| Crystal | Space group | Method | Energy of mixing from CdSn4Te5 and MgSn4Te5 in the I4/m structure [meV/atom] |
|---|---|---|---|
| ordered Mg0.5Cd0.5Sn4Te5 | P4/m | SOGGA | 0.363 |